Calculated properties

With r2SCAN-D4//ωB97X-D3(BJ), we obtain for the gas-phase dissociative electron attachment e⁻ + Ni(MeCp)(OH) → Ni(MeCp) + OH⁻ (remark: not checked against measurements) a thermochemical threshold energy at 0 K of 2.80 eV.
With CCSD(T)//ωB97X-D3(BJ), we obtain for the gas-phase electron-impact dissociative ionization e + ReOF → ReO⁺ + F + 2e (remark: not checked against measurements; some of this molecule's thresholds have a large triples correction; a ground state's spin is unsure) a thermochemical threshold energy at 0 K of 14.27 eV.
With B2GP-PLYP-D3(BJ)//ωB97X-D3(BJ), we obtain for the gas-phase dissociative ionization e⁻ + NbO(OH)3 → NbO(OH)2 + OH⁺ + 2 e⁻ (remark: not checked against measurements) a thermochemical threshold energy at 0 K of 18.06 eV.
With B2GP-PLYP-D3(BJ)//ωB97X-D3(BJ), we obtain for the gas-phase dissociative electron attachment e⁻ + SnCl4(NMe3) → SnCl4⁻ + NMe3 (remark: not checked against measurements) a thermochemical threshold energy at 0 K of -1.58 eV.
Calculations on the reaction TeCl(NH2)(g) + e⁻ → Te(NH2)(g) + Cl⁻(g) with B2GP-PLYP-D3(BJ)//ωB97X-D3(BJ) (remark: not checked against measurements) yield a thermochemical threshold energy at 0 K of -0.81 eV.
With r2SCAN-D4//ωB97X-D3(BJ), we obtain for the gas-phase dissociative ionization e⁻ + B(iPr)Cl2 → BCl2⁺ + iPr + 2 e⁻ (remark: not checked against measurements) a thermochemical threshold energy at 0 K of 11.28 eV.
With CCSD(T)//ωB97X-D3(BJ), we obtain for the gas-phase dipolar dissociation e⁻ + Pd(PF3) → Pd⁺ + PF3⁻ + e⁻ (remark: not checked against measurements) a thermochemical threshold energy at 0 K of 10.74 eV.
With r2SCAN-D4//ωB97X-D3(BJ), we obtain for the gas-phase dissociative ionization e⁻ + Si(vinyl)4 → Si(vinyl)3 + C2H3⁺ + 2 e⁻ (remark: not checked against measurements) a thermochemical threshold energy at 0 K of 12.38 eV.
Calculations on dissociative electron attachment to gas-phase Mo(PF3)4 forming PF3⁻ and Mo(PF3)3 with ωB97M-V//ωB97X-D3(BJ) (remark: not checked against measurements) yield a thermochemical threshold energy at 0 K of 1.81 eV.
Calculations on the gas-phase dissociative ionization e⁻ + ZrCl3(NEt2) → ZrCl3 + NEt2⁺ (rearranged) + 2 e⁻ with PBE0-D3(BJ)//ωB97X-D3(BJ) (remark: not checked against measurements) yield a thermochemical threshold energy at 0 K of 8.95 eV.
Calculations on electron-impact cracking of CH2FCHF2 gas to CHF2⁺ + CH2F + 2e⁻ (parent molecule: 1,1,2-trifluoroethane) with r2SCAN-D4//ωB97X-D3(BJ) yield a thermochemical threshold energy at 0 K of 12.45 eV.
With CCSD(T)//ωB97X-D3(BJ), we obtain for dissociative electron attachment to gas-phase RuH(PF3) producing RuH⁻ and PF3 (remark: not checked against measurements) a thermochemical threshold energy at 0 K of 1.38 eV.
With B2GP-PLYP-D3(BJ)//ωB97X-D3(BJ), we obtain for the gas-phase dissociative electron attachment e⁻ + Ta(NMe2)5 → Ta(NMe2)4 + NMe2⁻ (remark: not checked against measurements) a thermochemical threshold energy at 0 K of 2.58 eV.
With CCSD(T)//ωB97X-D3(BJ), we obtain for gas-phase AsH3⁺ formation via e⁻ + YCl3(AsH3) → YCl3 + AsH3⁺ + 2e⁻ (remark: not checked against measurements) a thermochemical threshold energy at 0 K of 10.43 eV.
With B2GP-PLYP-D3(BJ)//ωB97X-D3(BJ), we obtain for the gas-phase dissociative ionization e⁻ + AlHCl → AlCl⁺ + H + 2 e⁻ (remark: not checked against measurements) a thermochemical threshold energy at 0 K of 10.60 eV.
With PBE0-D3(BJ)//ωB97X-D3(BJ), we obtain for the gas-phase DEA reaction e⁻ + CBr → C⁻ + Br (remark: not checked against measurements) a thermochemical threshold energy at 0 K of 2.16 eV.
With B2GP-PLYP-D3(BJ)//ωB97X-D3(BJ), we obtain for the gas-phase ion-pair formation e⁻ + BH(CO) → B(CO)⁺ + H⁻ + e⁻ (remark: not checked against measurements) a thermochemical threshold energy at 0 K of 12.52 eV.
With B2GP-PLYP-D3(BJ)//ωB97X-D3(BJ), we obtain for the gas-phase electron-impact dissociative ionization e + CF3O → COF2⁺ + F + 2e (parent molecule: trifluoromethoxy radical) (remark: not checked against measurements) a thermochemical threshold energy at 0 K of 13.86 eV.
Calculations on ion-pair production in the gas phase (e + SbH2(NCO) → SbH(NCO)⁺ + H⁻ + e) with PBE0-D3(BJ)//ωB97X-D3(BJ) (remark: not checked against measurements) yield a thermochemical threshold energy at 0 K of 10.32 eV.
With PBE0-D3(BJ)//ωB97X-D3(BJ), we obtain for the gas-phase dissociative ionization e⁻ + Si(vinyl) → Si + C2H3⁺ + 2 e⁻ (remark: not checked against measurements) a thermochemical threshold energy at 0 K of 12.16 eV.
With B2GP-PLYP-D3(BJ)//ωB97X-D3(BJ), we obtain for electron-impact cracking of Mg(SiH3)2 gas to Mg(SiH3)⁺ + SiH3 + 2e⁻ (remark: not checked against measurements) a thermochemical threshold energy at 0 K of 8.86 eV.
Calculations on the gas-phase dissociative ionization e⁻ + P(OEt)3 → P(OEt)2⁺ + OEt + 2 e⁻ with PBE0-D3(BJ)//ωB97X-D3(BJ) (remark: not checked against measurements; a structure keeps a stray imaginary mode) yield a thermochemical threshold energy at 0 K of 10.02 eV.
With r2SCAN-D4//ωB97X-D3(BJ), we obtain for dissociative electron attachment to gas-phase WF5(SH) forming SH⁻ and WF5 (remark: not checked against measurements) a thermochemical threshold energy at 0 K of 0.46 eV.
Calculations on the gas-phase dissociative ionization e⁻ + InCl(NMe2) → In(NMe2) + Cl⁺ + 2 e⁻ with ωB97M-V//ωB97X-D3(BJ) (remark: not checked against measurements) yield a thermochemical threshold energy at 0 K of 15.45 eV.